Calculated properties

Calculations on TiSiP$_{2}$ in Pm, no. 6 with GGA-PBEsol yield a mean distance from the Ti site to its 9 nearest neighbours of 2.616 Å.